Simulation summary

According to DFT (PBEsol), the Co_Pd defect in MgPd2Cu (P4/mmm, No. 123) (1 out of 16) (remark: doubtful: it relaxed to a cell whose proportions differ from the given one's by over 8%) has a density of states within about 0.4 eV of the Fermi energy of 0.374 states/eV per atom, a near-EF spin polarization of -26.93 %, a net spin magnetisation per cell of 0.736 μ_B and a largest on-site spin moment of 1.028 μ_B.
At the r²SCAN+SOC level, TiMo2GaC2 (P6_3/mmc, No. 194) shows a density of states within about 0.4 eV of the Fermi energy of 0.421 states/eV per atom.
At the DFT (PBEsol) level, the neutral V_Sc defect (3-fold site) in Sc3C (R-3m, No. 166) (36-atom simulation cell) shows a density of states within about 0.4 eV of the Fermi energy of 1.137 states/eV per atom.
At the DFT (LDA) level, NbMo2CrN2 (P4mm, No. 99) shows a density of states within about 0.4 eV of the Fermi energy of 0.583 states/eV per atom, a near-EF spin polarization of 22.83 % and a largest on-site spin moment of 1.689 μ_B.
According to r²SCAN+SOC, the neutral Te_Ti defect (7-fold site) in Ti2Te3 (R-3, No. 148) (30-atom simulation cell) has a density of states within about 0.4 eV of the Fermi energy of 0.759 states/eV per atom.
According to r²SCAN+SOC, the Ag_Rh defect in YRh2Zn3 (P6/mmm, No. 191) (1 out of 12) has a density of states within about 0.4 eV of the Fermi energy of 0.536 states/eV per atom.
At the r²SCAN+rVV10 level, the neutral V_Sn defect in ScPtNiSn (F-43m, No. 216) (32-atom simulation cell) shows a density of states within about 0.4 eV of the Fermi energy of 0.559 states/eV per atom.
According to r²SCAN+D3(BJ)-ATM+SOC, the neutral H_i defect in YRu2Zn2C (P4/mmm, No. 123) (24-atom simulation cell) has a density of states within about 0.4 eV of the Fermi energy of 0.406 states/eV per atom.
According to DFT (PBEsol), the Au_Cd defect in NiCd3 (Pm-3m, No. 221) (4.17% Au doping) has a density of states within about 0.4 eV of the Fermi energy of 0.473 states/eV per atom.
According to DFT (PBEsol), the neutral V_In defect (site 4 of 6) in In6AlP3As4 (Cm, No. 8) (42-atom simulation cell) has a density of states within about 0.4 eV of the Fermi energy of 0.482 states/eV per atom.
At the DFT (PBEsol) level, the Ir_Al defect in CuAl2O4 spinel (25% Ir doping) shows a density of states within about 0.4 eV of the Fermi energy of 0.516 states/eV per atom, a near-EF spin polarization of -40.03 %, a net spin magnetisation per cell of 1.925 μ_B and a largest on-site spin moment of 0.438 μ_B.
At the DFT (r2SCAN) level, YbH2O2Cl (P2_1/m, No. 11) shows a density of states within about 0.4 eV of the Fermi energy of 2.018 states/eV per atom.
At the DFT (LDA) level, VO2 (P-1) shows a density of states within about 0.4 eV of the Fermi energy of 0.450 states/eV per atom, a near-EF spin polarization of 90.87 % and a largest on-site spin moment of 1.752 μ_B.
According to HSE12s, the Mn_Ni defect in CoNi2Sn4 (R-3m, No. 166) (1 out of 8) has a density of states within about 0.4 eV of the Fermi energy of 0.347 states/eV per atom, a near-EF spin polarization of -4.55 % and a largest on-site spin moment of 4.299 μ_B.
At the DFT (LDA) level, the Pt_Rh defect (next to 8 Al and 6 Rh) in Rh4CuAl3 (Pmmm, No. 47) (1 out of 16) shows a density of states within about 0.4 eV of the Fermi energy of 0.383 states/eV per atom.
At the DFT (r2SCAN) level, the neutral V_Mo defect in TaMo4Si3 (C2/c, No. 15) (32-atom simulation cell) shows a density of states within about 0.4 eV of the Fermi energy of 0.594 states/eV per atom.
According to DFT (PBEsol), SrLa2Bi9 (P4/mmm, No. 123) has a density of states within about 0.4 eV of the Fermi energy of 0.526 states/eV per atom.
According to DFT (r2SCAN), the neutral V_In defect (site 1 of 2) in CrAu12In3 (P4/mmm, No. 123) (32-atom simulation cell) has a density of states within about 0.4 eV of the Fermi energy of 0.340 states/eV per atom, a near-EF spin polarization of -1.59 % and a largest on-site spin moment of 4.030 μ_B.
At the DFT (PBEsol) level, the Sn_Ge defect in A15 V3Ge (Pm-3n, No. 223) (1 out of 8) shows a density of states within about 0.4 eV of the Fermi energy of 1.251 states/eV per atom.
According to SCAN, the neutral Ru_Nb defect (14-fold site) in Nb3MoRu2 (P4/mmm, No. 123) (24-atom simulation cell) has a density of states within about 0.4 eV of the Fermi energy of 0.762 states/eV per atom.
At the DFT (r2SCAN) level, the W_Zr defect in Zr2GaSb3 (P-4m2, No. 115) (1 out of 8) shows a density of states within about 0.4 eV of the Fermi energy of 0.334 states/eV per atom.
At the DFT (LDA) level, vanadium on the Cr site in Cr2AlB2 MAB phase (10% V doping) shows a density of states within about 0.4 eV of the Fermi energy of 0.624 states/eV per atom.
According to DFT (r2SCAN), the Co_Ir defect (site 1 of 2) in Ir2Si (Pnma, No. 62) (1 out of 16) has a density of states within about 0.4 eV of the Fermi energy of 0.481 states/eV per atom.
According to DFT (PBEsol), the neutral V_Nb defect (site 1 of 2) in NbC (P6_3/mmc, No. 194) (48-atom simulation cell) has a density of states within about 0.4 eV of the Fermi energy of 0.340 states/eV per atom.